monoclinic Sr<sub>3</sub>CaHg<sub>8</sub> in Cm / DFT (PBEsol) / mean distance from Ca to its 14 nearest neighbours 3.452 Å / mean distance from Sr to its 14 nearest neighbours 3.470 Å